First-principles data

amorphous InGaZnO4 quenched at 3 K/ps, In atom (with a share of the trapped electrons; neighbours O at 2.08, 2.26, 2.27 and 2.49 Å; nearest metal Ga at 2.61 Å; 1.78 Å from the defect) at an O vacancy (charge 0; the missing O was bonded to 1 In, 1 Ga and 1 Zn; nearest metals Ga at 1.5 Å, Zn at 1.8 Å, In at 1.8 Å, In at 3.4 Å and Zn at 3.4 Å) / r2SCAN (remark: a learned potential made the glass) / Δn_s in the atomic sphere relative to the same atom without the defect 0.13